Computed values

Within r2SCAN, an O atom (neighbours Ga at 1.81 Å (which has 4 O), Ga at 1.83 Å (4 O), In at 2.26 Å (3 O); 2.77 Å from the defect) at an O vacancy holding one H (charge -1; as H on metal; the missing O was bonded to 4 In; nearest metals In at 1.9 Å, In at 2.0 Å, In at 2.5 Å, In at 2.7 Å and Ga at 3.6 Å) in InGaZnO4 in a low-density amorphous state at 5.53 g/cm³ (remark: not checked against measurements; a learned potential made the glass; metals trap two of the electrons, and in HSE06 such forms are almost never as stable as charge +1; includes a lasting rearrangement of the glass; without the cell's charged background, about 0.2 eV higher per unit of positive charge; with the core hole its sign may differ) is found to have an initial-state ΔBE(O 1s) vs. the O mean in the defect-free film of 0.04 eV and an O 1s binding energy shift in the initial-state approximation, relative to the same atom without the defect of -0.66 eV.